Computed values

GaAl4P5 (space group Cm), neutral P-on-Al antisite (site 2 of 4), 30-atom cell by PBE -> average outward breathing displacement of the defect's nearest neighbours 0.037 Å, largest displacement magnitude among host-lattice atoms 0.062 Å
RuCuAl4 (space group P4/mmm), neutral Cu-on-Ru antisite, 24-atom cell by PBEsol -> average outward breathing displacement of the defect's nearest neighbours -0.006 Å, largest displacement magnitude among host-lattice atoms 0.032 Å